First-principles data

formula; symmetry; system; theory; electron affinity [eV]
ordered Sn0.5Ge0.5Se0.5Te0.5; R3m, no. 160; (11-20) surface plane, slab thickness = 8.4 Å; WC; 4.1
Si-I; -; (111) surface plane, 12.6 Å layer with hydrogen surface passivation; HSE06@PBE; 3.5
OsSbSe; P21/c, no. 14; (010) surface plane, slab thickness = 12.6 Å; DFT-PBEsol; 4.6
diamond-cubic Ge; -; (111) surface plane, 9.8 Å layer with hydrogen surface passivation; DFT-PBEsol; 4.0